First-principles data

Q: What does DFT-PBEsol give for Pb₂CdSnTe₄ (space group #99)?
A: The density of states within about 0.4 eV of the Fermi level is 0.187 states/eV per atom.

Task: estimate the optPBE-vdW result for Zr at the Nb position in HfNb₂Fe₉ (space group #166) (1/6 substitution).
Answer: density of states within about 0.4 eV of the Fermi level 1.236 states/eV per atom, spin polarisation near the Fermi level -12.80 %, net spin moment of the cell 28.99 μB and largest spin moment on one atom 1.537 μB

Task: estimate the DFT (LDA) result for neutral antisite Mo on the Co sublattice in TaMoRh₃Co₃ (space group #187) (supercell size: 24 atoms).
Answer: density of states within about 0.4 eV of the Fermi level 1.007 states/eV per atom, net spin moment of the cell 0.065 μB and largest spin moment on one atom 0.013 μB

Task: estimate the DFT-PBEsol result for Au at the Cu position (next to 6 Ag, 2 Cu and 4 Sn) in Ag₂CuSn (space group #6) (12.5% Au doping) (remark: doubtful).
Answer: density of states within about 0.4 eV of the Fermi level 0.286 states/eV per atom

Task: estimate the DFT-r2SCAN result for neutral antisite Fe on the Al sublattice in Zr₆FeAl₂ (space group #189) (supercell size: 27 atoms).
Answer: density of states within about 0.4 eV of the Fermi level 1.052 states/eV per atom

Q: What does DFT-HSE06 give for Cr substituting for Mn in BaMnNiP2 (space group I-4m2) (1 in 5)?
A: The density of states within about 0.4 eV of the Fermi level is 0.275 states/eV per atom.

Task: estimate the DFT-r2SCAN result for a neutral Se vacancy (3-fold site) in Mo6BiSe8 (space group R-3) (30-atom cell).
Answer: density of states within about 0.4 eV of the Fermi level 0.388 states/eV per atom

Task: estimate the vdW-DF2 result for Sb at the S position (site 1 of 6) in NbWMoS₆ (space group #156) (1/24 substitution).
Answer: density of states within about 0.4 eV of the Fermi level 0.243 states/eV per atom